Calculated properties

* Y2NiPt4Al3 [P-4m2]: r²SCAN main component V_zz of the EFG tensor at Y 4.62 ×10²¹ V/m², quadrupole asymmetry parameter for yttrium 0.14, main component V_zz of the EFG tensor at Ni -2.89 ×10²¹ V/m², quadrupole asymmetry parameter for nickel 0.00, absolute value of eQV_zz/h at the nickel nucleus 11.3 MHz, Ni NQR frequency ν_NQR (highest line) 5.65 MHz
* SrPdCu2Ga [Imm2]: r²SCAN main component V_zz of the EFG tensor at Sr -2.04 ×10²¹ V/m², quadrupole asymmetry parameter for strontium 0.20, absolute value of eQV_zz/h at the strontium nucleus 15.0 MHz, Sr NQR frequency ν_NQR (highest line) 2.50 MHz, main component V_zz of the EFG tensor at Pd 5.91 ×10²¹ V/m², quadrupole asymmetry parameter for palladium 0.67
* InCd₂Pd [P6₃/mmc]: r²SCAN main component V_zz of the EFG tensor at Pd -2.70 ×10²¹ V/m², quadrupole asymmetry parameter for palladium 0.00, absolute value of eQV_zz/h at the palladium nucleus 43.0 MHz, Pd NQR frequency ν_NQR (highest line) 12.9 MHz, main component V_zz of the EFG tensor at Cd -4.69 ×10²¹ V/m², quadrupole asymmetry parameter for cadmium 0.00
* RbH₅ [C2/m]: r²SCAN main component V_zz of the EFG tensor at Rb -2.80 ×10²¹ V/m², quadrupole asymmetry parameter for rubidium 0.73, absolute value of eQV_zz/h at the rubidium nucleus 9.03 MHz, Rb NQR frequency ν_NQR (highest line) 4.90 MHz
* CuZn2AlSe4 [I-42m]: r²SCAN main component V_zz of the EFG tensor at Cu 1.03 ×10²¹ V/m², quadrupole asymmetry parameter for copper 0.00, absolute value of eQV_zz/h at the copper nucleus 5.47 MHz, Cu NQR frequency ν_NQR (highest line) 2.74 MHz, main component V_zz of the EFG tensor at Zn -0.21 ×10²¹ V/m², quadrupole asymmetry parameter for zinc 0.00
* In8Bi [I4/mmm]: r²SCAN main component V_zz of the EFG tensor at Bi 20.1 ×10²¹ V/m², quadrupole asymmetry parameter for bismuth 0.00, absolute value of eQV_zz/h at the bismuth nucleus 206 MHz, Bi NQR frequency ν_NQR (highest line) 34.3 MHz
* IrY₂LiO₆ [P2₁/c]: r²SCAN main component V_zz of the EFG tensor at Li 0.101 ×10²¹ V/m², quadrupole asymmetry parameter for lithium 0.62, absolute value of eQV_zz/h at the lithium nucleus 0.098 MHz, Li NQR frequency ν_NQR (highest line) 0.052 MHz, main component V_zz of the EFG tensor at Y -7.97 ×10²¹ V/m², quadrupole asymmetry parameter for yttrium 0.61
* Au₄Y₃La₂ [P2₁/c]: r²SCAN main component V_zz of the EFG tensor at La 7.65 ×10²¹ V/m², quadrupole asymmetry parameter for lanthanum 0.59, absolute value of eQV_zz/h at the lanthanum nucleus 38.1 MHz, La NQR frequency ν_NQR (highest line) 7.86 MHz
* CoMnScP₂ [I4̄m2]: r²SCAN main component V_zz of the EFG tensor at P 4.40 ×10²¹ V/m², quadrupole asymmetry parameter for phosphorus 0.65
* AlSiS [R3̄m]: r2SCAN+rVV10 main component V_zz of the EFG tensor at Al -3.11 ×10²¹ V/m², quadrupole asymmetry parameter for aluminum 0.00, absolute value of eQV_zz/h at the aluminum nucleus 11.0 MHz, Al NQR frequency ν_NQR (highest line) 3.31 MHz, main component V_zz of the EFG tensor at Si -0.42 ×10²¹ V/m², quadrupole asymmetry parameter for silicon 0.00
* OsHg₂Na₂O₆ [C2/m]: r²SCAN main component V_zz of the EFG tensor at Na 0.98 ×10²¹ V/m², quadrupole asymmetry parameter for sodium 0.10, absolute value of eQV_zz/h at the sodium nucleus 2.47 MHz, Na NQR frequency ν_NQR (highest line) 1.24 MHz
* Zn₄RhLu [F4̄3m]: r²SCAN main component V_zz of the EFG tensor at Lu 0.00 ×10²¹ V/m², main component V_zz of the EFG tensor at Rh 0.00 ×10²¹ V/m², main component V_zz of the EFG tensor at Zn -1.12 ×10²¹ V/m², quadrupole asymmetry parameter for zinc 0.00, absolute value of eQV_zz/h at the zinc nucleus 3.30 MHz, Zn NQR frequency ν_NQR (highest line) 0.989 MHz
* Ag₅BrCl₅ [C2/m]: r²SCAN main component V_zz of the EFG tensor at Br -16.7 ×10²¹ V/m², quadrupole asymmetry parameter for bromine 0.05, absolute value of eQV_zz/h at the bromine nucleus 124 MHz, Br NQR frequency ν_NQR (highest line) 62.2 MHz
* Sn₂Ga₃RuSc₃ [P6̄2m]: r²SCAN main component V_zz of the EFG tensor at Sc -1.68 ×10²¹ V/m², quadrupole asymmetry parameter for scandium 0.62, absolute value of eQV_zz/h at the scandium nucleus 8.95 MHz, Sc NQR frequency ν_NQR (highest line) 1.84 MHz, main component V_zz of the EFG tensor at Ru 1.60 ×10²¹ V/m², quadrupole asymmetry parameter for ruthenium 0.00
* AlAu₄Y₂Ca [R3̄m]: r²SCAN main component V_zz of the EFG tensor at Ca -1.83 ×10²¹ V/m², quadrupole asymmetry parameter for calcium 0.00, absolute value of eQV_zz/h at the calcium nucleus 1.81 MHz, Ca NQR frequency ν_NQR (highest line) 0.387 MHz, main component V_zz of the EFG tensor at Y 4.71 ×10²¹ V/m², quadrupole asymmetry parameter for yttrium 0.00
* RhCo₄ [I4/m]: r²SCAN main component V_zz of the EFG tensor at Co -0.59 ×10²¹ V/m², quadrupole asymmetry parameter for cobalt 0.35, absolute value of eQV_zz/h at the cobalt nucleus 5.94 MHz, Co NQR frequency ν_NQR (highest line) 1.26 MHz, main component V_zz of the EFG tensor at Rh 1.08 ×10²¹ V/m², quadrupole asymmetry parameter for rhodium 0.00